Formula; System; Theory; Remark; Smallest-magnitude principal value of the ¹⁷⁷Hf hyperfine tensor [MHz]; ¹⁷⁷Hf HFC principal value Aii (second largest in magnitude) [MHz]; Largest-magnitude principal value of the ¹⁷⁷Hf hyperfine tensor [MHz]
m-HfO₂; complex formed by a substitutional W impurity at the Hf site and a vacancy on the O sublattice (WHf–VO), charge +2, spin 1, on the O site with 3 Hf at a mean 2.08 Å, about C1 symmetry, nucleus: Hf with 7 O at 2.04 to 2.23 Å, 3.37 Å from the atom with the most spin; DFT-HSE06; "hardly checked against measurements for such a metal; the isotropic part lacks core polarization"; 12.7; 13.2; 14.3